HSE06@PBE gives a freestanding sheet of SnS (on the lattice of SnSe) a computed band gap of 1.97 eV.
DFT-PBEsol gives Sr₂BiI (R3̄m) (P2/m order with 50% unlike pairs) a computed band gap of 0.92 eV.
hybrid DFT (HSE06) gives ordered PbS₀.₂Te₀.₈ (R3̄m) a computed band gap of 1.06 eV.
hybrid DFT (HSE06) gives ordered GaSbTe₂.₅Se₀.₅ (P1) a computed band gap of 1.36 eV.
TPSS predicts that Ag₃Au₃Sn₂ (R3m) (on the lattice of Ag3Cu3Sn2) has a computed band gap of 0.00 eV.
hybrid DFT (HSE06) gives ordered Ga₂Al₁.₅In₀.₅As₃Bi (Cm) a computed band gap of 0.50 eV.
hybrid DFT (HSE06) gives MgCdCl2 (R-3m) (remark: doubtful: the gap is so narrow that the bands may be crossed or inverted) a computed band gap of 0.14 eV.
DFT (r2SCAN) predicts that Mg6Rh2Pt (P-3m1) (+2% biaxial strain in the (0001) plane, other dimensions held) has a computed band gap of 0.00 eV.
HSE06+D3 gives Ti₃PtS₈ (P3̄m1) a computed band gap of 0.80 eV.
DFT (LDA) predicts that NbMoS₄ (R3m) has a computed band gap of 0.00 eV.
OFR2 gives Mg₃ScTe₄ (Cmmm) a computed band gap of 0.00 eV.
HSEsol gives V₂PdAu (P4/mmm) (on the lattice of V2PdCu) a computed band gap of 0.00 eV.